DFT results

formula & system & method & remark & result \\
\hline
amorphous SiO$_2$ dried to 1.4 free OH per nm², with strained Si atoms exposed & reaction [C6H5N]H* + Hf(NMe2)4 → [C6H5N]Hf(NMe2)3* + HNMe2 (Hf(NMe2)4 = tetrakis(dimethylamido)hafnium) at a full inhibitor layer of aniline (bound by aniline → C6H6N* + H*; 1.4 per nm²), lateral cell area 1.45 nm², under 10 Pa of gas & transition-state theory on ωB97M-V//r2SCAN+rVV10 & not checked against measurements; a higher saddle may lie on the way; an unconfirmed saddle; one patch of a glass that a learned potential made; the slab has a lower form; with estimated vibrations & base-10 logarithm of the unimolecular rate constant from the adsorbed state in s⁻¹ at 250 °C -2.0 \\
Si(100)-2×1 fully covered by H–Si–Si–NH$_2$ dimers with the same orientation along the row & reaction [C4H9S]* + MoCl5 → Cl* + [C4H9S]MoCl4 at a full inhibitor layer of butanethiol (bound by BuSH + NH2* → C4H9S* + NH3; 3.4 per nm²), less one molecule per cell,, lateral cell area 1.18 nm², under 10 Pa of gas & transition-state theory on rev-vdW-DF2//r2SCAN+rVV10 & not checked against measurements; an unconfirmed saddle; with estimated vibrations & base-10 logarithm of the unimolecular rate constant from the adsorbed state in s⁻¹ at 400 °C 5.7 \\
bare Mo(110) slab & reaction AlCl3 → AlCl2* + Cl* at a full inhibitor layer of butanethiol (bound by BuSH → C4H9S* + ½ H2; 5.9 per nm²), lateral cell area 1.54 nm², under 10 Pa of gas & transition-state theory on optB88-vdW//r2SCAN+rVV10 & not checked against measurements; from a constrained structure, not a true saddle; the inhibitors move aside, over an unknown barrier; the top may be a constrained point on the way into the layer; with estimated vibrations & base-10 logarithm of the unimolecular rate constant from the adsorbed state in s⁻¹ at 250 °C -14.9 \\
OH-terminated amorphous HfO$_2$ (6.7 OH nm⁻²) & reaction O-H* + MoCp2H2 → O-MoH2(C5H5)* + CpH (MoCp2H2 = bis(cyclopentadienyl)dihydridomolybdenum), lateral cell area 1.19 nm², under 10 Pa of gas & transition-state theory on HSE06-D3(BJ)//r2SCAN+rVV10 & r2SCAN+rVV10 missed its lab check on sticking probabilities; one patch of a glass that a learned potential made & base-10 logarithm of the unimolecular rate constant from the adsorbed state in s⁻¹ at 250 °C -9.8 \\
hydroxylated (0001) surface of wurtzite ZnO with 5.6 bridging OH groups per nm² & reaction O-H* + HfCl4 → O-HfCl3* + HCl at a full inhibitor layer of (dimethylamino)trimethylsilane (bound by SiMe3(NMe2) + H* → SiC3H9* + C2H7N; 2.8 per nm²), lateral cell area 1.44 nm², under 10 Pa of gas & transition-state theory on HSE06-D3(BJ)//r2SCAN+rVV10 & not checked against measurements; a surface atom is drawn up, over an unknown barrier; from a constrained structure, not a true saddle; other bonds change too; the polar slab has an unscreened field; the top may be a constrained point on the way into the layer; with estimated vibrations & base-10 logarithm of the unimolecular rate constant from the adsorbed state in s⁻¹ at 250 °C 6.6 \\
bare Ru(0001) slab & reaction Ta(NtBu)(NMe2)3 → Ta(NtBu)(NMe2)2* + NMe2* (Ta(NtBu)(NMe2)3 = (tert-butylimido)tris(dimethylamido)tantalum) at a full inhibitor layer of butanethiol (bound by BuSH → C4H9S* + ½ H2; 5.7 per nm²), lateral cell area 1.57 nm², under 10 Pa of gas & transition-state theory on rev-vdW-DF2//r2SCAN+rVV10 & not checked against measurements; a surface atom is drawn up, over an unknown barrier; from a constrained structure, not a true saddle; with estimated vibrations & base-10 logarithm of the unimolecular rate constant from the adsorbed state in s⁻¹ at 250 °C -62.4 \\
amorphous Ta2O5 with 4.7 OH per nm², carrying the product of O-H* + Mo(C6H6)2 → O-Mo(C6H6)(C6H6·H)* & reaction Mo(C6H6)(C6H6·H)* + H2 → MoH(C6H6)(C6H6·H)* + H* (with that H on an atom that held the fragment), 1.27 nm² cell, gas at 10 Pa & transition-state theory on HSE06-D3(BJ)//r2SCAN+rVV10 & not checked against measurements; a lower path may exist; its electronic state is in doubt; one patch of a glass that a learned potential made; the slab has a lower form; with estimated vibrations & base-10 logarithm of the unimolecular rate constant from the adsorbed state in s⁻¹ at 250 °C -1.2 \\
amorphous Si3N4 with 4.3 NH2 and 4.3 NH per nm² & reaction N-H* + Ru(EtCp)2 → N-Ru(EtCp)* + EtCpH (Ru(EtCp)2 = bis(ethylcyclopentadienyl)ruthenium) at a full inhibitor layer of octylphosphonic acid (bound by OctPO3H2 + NH2* → PC8H18O3* + NH3; 4.3 per nm²), 1.16 nm² cell, gas at 10 Pa & transition-state theory on ωB97M-V//r2SCAN+rVV10 & not checked against measurements; from a constrained structure, not a true saddle; its edge-sharing tetrahedra may be unusually reactive; one patch of a glass that a learned potential made; other bonds change too; the slab has a lower form; with estimated vibrations & base-10 logarithm of the unimolecular rate constant from the adsorbed state in s⁻¹ at 250 °C -63.4 \\
W(110) + (2×1)-O(3-fold hollow) at θ = 1/2 & reaction [C4H9S]* + Hf(NMe2)4 → NMe2* + [C4H9S]Hf(NMe2)3 (Hf(NMe2)4 = tetrakis(dimethylamido)hafnium) at a full inhibitor layer of butanethiol (bound by BuSH → C4H9S* + ½ H2; 5.3 per nm²), lateral cell area 1.70 nm², under 10 Pa of gas & transition-state theory on rev-vdW-DF2//r2SCAN+rVV10 & not checked against measurements; an inhibitor lifts off the surface, over an unknown barrier; from a constrained structure, not a true saddle; with estimated vibrations & base-10 logarithm of the unimolecular rate constant from the adsorbed state in s⁻¹ at 250 °C -52.2 \\
Si$_{0.5}$Ge$_{0.5}$(100):OH,H with OH on Si and H on Ge in each dimer, alternating sides along the row & reaction O-H* + MoO2Cl2 → O-MoOCl2(OH)*, lateral cell area 1.22 nm², under 10 Pa of gas & transition-state theory on HSE06-D3(BJ)//r2SCAN+rVV10 & r2SCAN+rVV10 missed its lab check on sticking probabilities; a lower, reacted state exists; its electronic state is in doubt; one random arrangement of the alloy; with estimated vibrations & base-10 logarithm of the unimolecular rate constant from the adsorbed state in s⁻¹ at 250 °C 2.3 \\
clean TiN(100) & reaction Ru(chd)(CO)3 → C9H7O3Ru* + H* (by C-H scission, on the surface's metal atoms; Ru(chd)(CO)3 = tricarbonyl(1,3-cyclohexadiene)ruthenium) at a full inhibitor layer of aniline (bound by aniline → C6H6N* + ½ H2; 4.5 per nm²), less one molecule per cell,, lateral cell area 1.78 nm², under 10 Pa of gas & transition-state theory on rev-vdW-DF2//r2SCAN+rVV10 & not checked against measurements; from a constrained structure, not a true saddle; with estimated vibrations & base-10 logarithm of the unimolecular rate constant from the adsorbed state in s⁻¹ at 250 °C -10.6 \\
amorphous MoO$_3$ with an OH density of 4.1 nm⁻², as a model of native Mo oxide & reaction [C4H9S]* + Ru(tmm)(CO)3 → [C4H9S]Ru(tmm)(CO)2* + CO (Ru(tmm)(CO)3 = tricarbonyl(trimethylenemethane)ruthenium) at a full inhibitor layer of butanethiol (bound by BuSH + OH* → C4H9S* + H2O; 4.1 per nm²), less one molecule per cell,, lateral cell area 1.46 nm², under 10 Pa of gas & transition-state theory on HSE06-D3(BJ)//r2SCAN+rVV10 & not checked against measurements; from a constrained structure, not a true saddle; one patch of a glass that a learned potential made; with estimated vibrations & base-10 logarithm of the unimolecular rate constant from the adsorbed state in s⁻¹ at 250 °C -5.1 \\
bare Cu(111) & reaction HfCp(NMe2)3 → Hf(C5H5)(NMe2)2* + NMe2* (HfCp(NMe2)3 = (cyclopentadienyl)tris(dimethylamido)hafnium) at a full inhibitor layer of butanoic acid (bound by nPrCOOH → C4H7O2* + ½ H2; 6.1 per nm²), less one molecule per cell,, 1.48 nm² cell, gas at 10 Pa & transition-state theory on optB88-vdW//r2SCAN+rVV10 & not checked against measurements; a higher saddle may lie on the way; a surface atom is drawn up, over an unknown barrier; an unconfirmed saddle; with estimated vibrations & base-10 logarithm of the unimolecular rate constant from the adsorbed state in s⁻¹ at 250 °C -18.6 \\
bare β-Mo2N(001) & reaction SiMe3(NMe2) → SiMe3* + NMe2* (SiMe3(NMe2) = (dimethylamino)trimethylsilane), lateral cell area 1.44 nm², under 10 Pa of gas & transition-state theory on optB88-vdW//r2SCAN+rVV10 & r2SCAN+rVV10 missed its lab check on sticking probabilities; its electronic state is in doubt; r2SCAN+rVV10's magnetism here may be an artefact; the path was followed in a higher electronic state; the slab has a lower form; with estimated vibrations & base-10 logarithm of the unimolecular rate constant from the adsorbed state in s⁻¹ at 250 °C 3.0 \\
bare Pt(111) slab & reaction Ru(tmm)(CO)3 → Ru(tmm)(CO)2* + CO* (Ru(tmm)(CO)3 = tricarbonyl(trimethylenemethane)ruthenium) at a full inhibitor layer of acetic acid (bound by AcOH → C2H3O2* + ½ H2; 7.2 per nm²), lateral cell area 1.67 nm², under 10 Pa of gas & transition-state theory on r2SCAN+rVV10 & not checked against measurements; from a constrained structure, not a true saddle; the inhibitors move aside, over an unknown barrier; with estimated vibrations & base-10 logarithm of the unimolecular rate constant from the adsorbed state in s⁻¹ at 250 °C -23.9 \\
bare amorphous Al2O3 & reaction [C6H6N]* + Ru(tmm)(CO)3 → [C6H6N]Ru(tmm)(CO)2* + CO (Ru(tmm)(CO)3 = tricarbonyl(trimethylenemethane)ruthenium) at a full inhibitor layer of aniline (bound by aniline → C6H6N* + H*; 2.7 per nm²), less one molecule per cell,, 1.11 nm² cell, gas at 10 Pa & transition-state theory on HSE06-D3(BJ)//r2SCAN+rVV10 & not checked against measurements; from a constrained structure, not a true saddle; one patch of a glass that a learned potential made; with estimated vibrations & base-10 logarithm of the unimolecular rate constant from the adsorbed state in s⁻¹ at 250 °C -11.8 \\
GaN(0001), with OH on three in four of the top Ga atoms and H2O on the rest & reaction MoCl5 → MoCl5* (in which the surface's O-H bond parts), 1.05 nm² cell, gas at 10 Pa & transition-state theory on optB88-vdW//r2SCAN+rVV10 & r2SCAN+rVV10 missed its lab check on sticking probabilities; a lower, reacted state exists; from a constrained structure, not a true saddle; includes a surface proton's move; the polar slab has an unscreened field; the slab has a lower form; with estimated vibrations & base-10 logarithm of the unimolecular rate constant from the adsorbed state in s⁻¹ at 250 °C 0.6 \\
bare TiSi$_2$(001) in the C54 phase & reaction Hf(NMe2)4 → C8H23HfN4* + H* (by C-H scission; Hf(NMe2)4 = tetrakis(dimethylamido)hafnium) at a full inhibitor layer of butanethiol (bound by BuSH → C4H9S* + H*; 5.1 per nm²), lateral cell area 1.57 nm², under 10 Pa of gas & transition-state theory on rev-vdW-DF2//r2SCAN+rVV10 & not checked against measurements; a higher saddle may lie on the way; an unconfirmed saddle; the slab has a lower form; with estimated vibrations & base-10 logarithm of the unimolecular rate constant from the adsorbed state in s⁻¹ at 250 °C -23.1; log10 of the reactive sticking probability at 250 °C -38.7 \\